First-principles data

Compound; Functional; Valence offset (film less substrate) [eV]; Conduction offset (film less substrate) [eV]; measured
SiGe(110) (F4̄3m)/silicon(110) (Fd3̄m), coincidence cell 2; r2SCAN+rVV10 with HSE06 band edges; 0.423; 0.316; the interface of Si with Si0.5Ge0.5: valence band offset 360 meV, or 0.36 eV (Si0.5Ge0.5's edge is the higher, film, strained, on unstrained Si (y = 0), error 60 meV, in situ x-ray photoemission), conduction band offset 185 meV, or 0.185 eV (Si0.5Ge0.5's edge is the higher, film, 298 K, strain-symmetrized superlattice, I-V transport)